First-principles data

Crystal & Space group & Theory & Interband ε2 at 0.5 eV & Interband ε2 at 0.75 eV & Interband ε2 at 1 eV & Interband ε2 at 1.25 eV & Interband ε2 at 1.5 eV & Interband ε2 at 2 eV \\
\hline
Ag6ZnGa2 & C2/m, monoclinic & DFT (r2SCAN) & 126 & 69 & 41 & 29 & 20 & 12 \\